Ga1 P1 (strained +1.5% in shear between [110] and [001]) was studied in PBEsol+D3(BJ), where its hole conductivity effective mass (directional harmonic mean) equals 0.223 m0, its strain energy equals 0.928 meV/atom and its stress in shear equals 0.979 GPa. As measured, unstrained Ga1 P1 (zincblende, F-43m) has a hole mass of 0.5 m_e (300 K).

Bi2 O8 Ti1 W1 [C2] was studied in RPBE, where its hole conductivity effective mass (directional harmonic mean) equals 0.702 m0.

Al5 In3 P8 [P3m1] was studied in PBEsol, where its hole conductivity effective mass (directional harmonic mean) equals 0.353 m0.

Pb1 S1 Se1 Zn1 [P3m1] was studied in rev-vdW-DF2, where its hole conductivity effective mass (directional harmonic mean) equals 0.208 m0.

Within SCAN, Al1 La2 O6 Sc1 [R3̄] (biaxially strained by -1.6% in the (0001) plane) (remark: doubtful) is found to have a hole conductivity effective mass (directional harmonic mean) of 1.767 m0.

Within PBE, LiZn2InSe4 [I-42m] (at 0.5 GPa) is found to have a hole conductivity effective mass (directional harmonic mean) of 0.330 m0.

Mg5Zn2O7 [C2/m] (+3% biaxial strain in the (100) plane) was studied in PBE, where its hole conductivity effective mass (directional harmonic mean) equals 1.451 m0, its strain energy equals 16.20 meV/atom and its mean in-plane normal stress in the tension-positive convention equals 8.613 GPa.

Within LDA, O2 Sn1 [Pbcn] (cell parameters taken from TiO₂) is found to have a hole conductivity effective mass (directional harmonic mean) of 1.761 m0.

Within PBE, TiSiC2 [P63mc] (+2.25% shear strain between [1-100] and [0001]) is found to have a hole conductivity effective mass (directional harmonic mean) of 0.615 m0, a strain energy of 1.007 meV/atom and a stress in shear of 1.212 GPa.

Within PBE, HfZr3S8 [Pmm2] is found to have a hole conductivity effective mass (directional harmonic mean) of 0.396 m0.

Au1 Li7 O4 [R3̄m] (under an applied pressure of 4 GPa) was studied in PBE, where its hole conductivity effective mass (directional harmonic mean) equals 2.056 m0.

rhombohedral GeTe (biaxially strained by -1.5% in the (0001) plane) was studied in PBEsol (remark: doubtful: the gap is so narrow that the bands may be inverted), where its hole conductivity effective mass (directional harmonic mean) equals 0.117 m0. In experiments on GeTe (R3m), the hole mass is 0.3 m_e (2e+20 carriers per cm³, density-of-states).

Within LDA, Al2B3N3P2 [Cm] (at 20 GPa) (remark: doubtful) is found to have a hole conductivity effective mass (directional harmonic mean) of 0.445 m0.

Ge2 O6 Sc1 Ta1 [Fm3̄m] (under an applied pressure of 1.5 GPa) was studied in r²SCAN (remark: doubtful), where its hole conductivity effective mass (directional harmonic mean) equals 1.573 m0.

Within r²SCAN, zinc-blende ZnS [F-43m] (+2.4% biaxial strain in the (001) plane) is found to have a hole conductivity effective mass (directional harmonic mean) of 0.391 m0. Experiment gives unstrained ZnS (zincblende, F-43m) a hole mass of 0.59 m_e (300 K).

Cs1 La1 O2 [P6₃/mmc] (cell parameters taken from CsInO₂) was studied in PBEsol, where its hole conductivity effective mass (directional harmonic mean) equals 1.463 m0.

Cd1 Mg1 O4 Zn2 [P3m1] (biaxially strained by -1.5% in the (0001) plane) was studied in PBE+D3(BJ), where its hole conductivity effective mass (directional harmonic mean) equals 0.573 m0.

Within r²SCAN, a 2D slab of Bi6 S1 Se4 Te4 (remark: doubtful) is found to have a hole conductivity effective mass (directional harmonic mean) of 0.386 m0.

Cd1 Ge2 O6 Zn1 [R3] was studied in PBEsol (remark: doubtful), where its hole conductivity effective mass (directional harmonic mean) equals 2.590 m0.

Within r²SCAN, α-quartz BeF₂ (remark: doubtful) is found to have a hole conductivity effective mass (directional harmonic mean) of 6.016 m0.

Within LDA, Ge1 N8 Si5 [I4̄] (remark: doubtful) is found to have a hole conductivity effective mass (directional harmonic mean) of 1.298 m0.

Within r²SCAN, a 2D slab of Se1 Sn2 Te1 (isotropic in-plane strain of +1%) (remark: doubtful: the k-points may have missed a band edge, or a crossing of bands) is found to have a hole conductivity effective mass (directional harmonic mean) of 0.097 m0.

Al2 Ga3 In1 N6 [Cm] (biaxially strained by +2% in the (001) plane) was studied in PBEsol (remark: doubtful), where its hole conductivity effective mass (directional harmonic mean) equals 0.582 m0.

Within r2SCAN+rVV10, Ga5AlN6 [R3] (-2.4% biaxial strain in the (0001) plane) is found to have a hole conductivity effective mass (directional harmonic mean) of 0.549 m0, a strain energy of 19.74 meV/atom and a mean in-plane normal stress in the tension-positive convention of -12.00 GPa.

Ba3 Hf2 O9 Sn1 [P4/mmm] was studied in PBE, where its hole conductivity effective mass (directional harmonic mean) equals 1.176 m0.

Hf1 O4 Sn1 [I4₁/a] (cell parameters taken from SnGeO₄) was studied in optB88-vdW (remark: doubtful), where its hole conductivity effective mass (directional harmonic mean) equals 2.028 m0.

Al4 S1 Se3 [P3m1] was studied in PBE+D3(BJ), where its hole conductivity effective mass (directional harmonic mean) equals 0.451 m0.

CdZnIn4O8 [F-43m] (+0.75% uniaxial strain along [001]) was studied in PBE (remark: doubtful), where its hole conductivity effective mass (directional harmonic mean) equals 2.840 m0.

Cs1 Sb1 Se2 [P2/c] was studied in WC, where its hole conductivity effective mass (directional harmonic mean) equals 1.705 m0.

rhombohedral Al₄C₃ was studied in LDA, where its hole conductivity effective mass (directional harmonic mean) equals 0.809 m0.

Within LAK, Al2 Bi1 Lu1 O6 [I4̄2m] (under an applied pressure of 4 GPa) (remark: doubtful) is found to have a hole conductivity effective mass (directional harmonic mean) of 1.387 m0.

Within GFN1-xTB (tight binding), ZrTi3O8 [Cmmm] is found to have a hole conductivity effective mass (directional harmonic mean) of 0.879 m0.